HSE06 on r²SCAN geometries run on indium zinc oxide (amorphous, 1 In per 1 Zn), In atom (bonded to 5 O; 3.49 Å from the defect) at an O vacancy with one H 4.2 Å away (charge +1; as H on metal; the missing O was bonded to 3 In and 1 Zn; the metals nearest to the vacant site are In at 2.0 Å, In at 2.3 Å, In at 2.5 Å, Zn at 2.6 Å and Zn at 2.6 Å) (remark: such values missed their lab check, which had only other elements; a learned potential made the glass) finished: quadrupole coupling C_Q of ¹¹⁵In = -173 MHz
ωB97M-V/SMD//B3LYP-D4 run on the aqueous oxidation of the Si-Si bond of SiHF-Si on an edge of a ten-atom cage cut from silicon and capped with H, as on a (100) face (a cluster model of silicon) by ClO⁻, 3 further explicit waters, etchant at 1 mol/L, multistep oxidation (remark: this method missed its lab check) finished: electronic energy of the reactant complex relative to the separated reactants = -43.1 kJ/mol, electronic energy of the first transition state relative to the separated reactants (Si-O forms) = -37.5 kJ/mol, electronic energy of the intermediate relative to the separated reactants (adduct) = -83.3 kJ/mol, electronic energy of the second transition state relative to the separated reactants (Si-O forms, Si-Si breaks and O-Cl breaks) = -50.0 kJ/mol, electronic energy of the product complex relative to the separated reactants = -538.4 kJ/mol